Computed values

hexagonal CoMnGe (P6₃/mmc), iridium at the cobalt position (Ir(Co)), substitution level 1/12
functional: PET-OMat-S (machine-learned potential)
substitution energy: 0.1 eV

Pt5Ag (P4/mmm), (110) surface, 5.9 Å film
functional: HSE06
work function: 5.4 eV

Cu₃Ca₂O₅ (Cmmm), yttrium at the calcium position (Y(Ca)), substitution level 1/8
functional: HSE06
density of states within about 0.4 eV of the Fermi level: 0.184 states/eV per atom

Ga₈PAs₇ (Fmm2), neutral antisite phosphorus on the arsenic sublattice (P(As)) (site 1 of 3), 32-atom supercell
functional: HSE06
calculated widest gap near the Fermi level: 1.554 eV
calculated gap between filled and empty levels: 1.554 eV

NbMoSe4, neutral Se vacancy (next to 2 Mo and 1 Nb) in a sheet, 36-atom cell, from the pure elements
functional: PBEsol
defect formation energy: 2.6 eV

Ga₂AuPd₂ (P4/mbm), (100) facet, 10.7 Å slab
functional: HSE06
work function: 4.8 eV

Nb₃TaBaO₆ (I4/mmm)
functional: PBEsol
density of states within about 0.4 eV of the Fermi level: 0.252 states/eV per atom
energy of mixing from BaNb4O6 and BaTa4O6 in the P4/mmm structure: -6.231 meV/atom

Fe₃Mn (P6₃/mmc), (0001) facet, 3.9 Å slab
functional: PBEsol+DMFT
largest lasting moment of a d shell in the paramagnet: 3.887 μB
largest instantaneous moment of a d shell: 3.972 μB

In3GaAlSb5 (Imm2), (100) surface, 9.0 Å film
functional: r2SCAN
electron affinity: 4.0 eV

Al₂Rh₆B (Fm3̄m), (111) facet, 4.5 Å slab
functional: HSE06
work function: 4.8 eV

In₅N₂As₂Sb (Cm), neutral vacant nitrogen site (Vac(N)) (site 1 of 2), 30-atom supercell
functional: PBEsol
density of states within about 0.4 eV of the Fermi level: 0.244 states/eV per atom

ZnHgSe₂ (I4̄2d)
functional: r2SCAN
energy of formation: -0.5 eV per atom

Ni₃C (P6₃22), neutral carbon self-interstitial (Cᵢ), Ni-rich case, periodic cell with 24 atoms
functional: PBEsol
defect formation energy: 1.0 eV

LaCrAs2 (R-3m)
functional: r2SCAN
energy of formation: -1.0 eV per atom

Ba₆Na₁₆N (Im3̄m), neutral hydrogen interstitial (Hᵢ), pure-element reservoirs, 46-atom supercell
functional: HSE06
remark: doubtful: it includes the strain energy of another functional's geometry
defect formation energy: -0.8 eV

GaIn₂PAs₂ (Pm)
functional: B3LYP
calculated band gap: 1.1 eV

ZnPt₅Ta₄ (P4/mmm), (101) facet, 8.3 Å slab
functional: r2SCAN+SOC
calculated band gap: 0.0 eV

Y5Al3C4 (P4/mbm), B substituting for C (next to 2 Al), 12.5% B
functional: PBEsol
density of states within about 0.4 eV of the Fermi level: 0.381 states/eV per atom

MnCs₂Cl₆ (Fm3̄m), (110) facet, 7.2 Å slab
functional: WC
calculated band gap: 1.5 eV

RhNb₂S₆, neutral vacant rhodium site (Vac(Rh)) in a sheet, pure-element reservoirs, 45-atom supercell
functional: PET-MAD-S 1.6 (machine-learned potential)
defect formation energy: 2.7 eV

Ta₂O₅ (Pmmn), chromium at the tantalum position (Cr(Ta)), 12.5% Cr-doped
functional: r2SCAN
net spin moment of the cell: 1 μB

InGa3Al3Sb7 (Imm2), neutral Al-on-Ga antisite (site 3 of 3), 28-atom cell
functional: HSE06
calculated widest gap near the Fermi level: 1.195 eV
calculated gap between filled and empty levels: 1.195 eV

Ta4NbMo2 (Cmmm)
functional: HSE06
longitudinal speed of sound in a polycrystal: 4.565 km/s
transverse speed of sound in a polycrystal: 1.901 km/s
elastic Debye temperature: 245.7 K

Sn₂Zn₂P₃Sb (C2), selenium at the antimony position (Se(Sb)), substitution level 1/4
functional: SOGGA11
remark: doubtful: it includes the strain energy of another functional's geometry
substitution energy: -0.3 eV

CdSe (P4₂/mnm), (100) facet, 11.1 Å slab
functional: MACE-MPA-0 (machine-learned potential)
surface energy: 0.2 J/m²

rutile NiF₂ (P4₂/mnm)
functional: r2SCAN
lattice constant a: 4.649 Å
lattice constant c: 3.061 Å
observed: a = 4.651, c = 3.084 Å (tetragonal)

TiCoAgAl (P4mm)
functional: rVV10
density of states within about 0.2 eV of the Fermi level: 0.928 states/eV per atom
mean Fermi velocity: 2.379 10⁵ m/s

Zn₄MoTi₅ (P4/mmm)
functional: r2SCAN
volume: 15 Å³ per atom

hcp Al, substitutional lead (Pb(Al)), substitution level 1/48
functional: PET-MAD-S 1.6 (machine-learned potential)
substitution energy: 1.5 eV

Sb₂SeTe₂ (C2/m), freestanding sheet, layer count 2
functional: HSE06
ionization potential: 5.1 eV

Sn₃HfS₆Se₂ (P3m1), neutral antisite selenium on the sulfur sublattice (Se(S)) (site 5 of 6), pure-element reservoirs, 36-atom supercell
functional: rev-vdW-DF2
defect formation energy: 0.5 eV

In5PAs4 (I4/mmm), (100) surface, 7.9 Å film
functional: r2SCAN+SOC
remark: doubtful
density of states within about 0.2 eV of the Fermi level: 0.406 states/eV per atom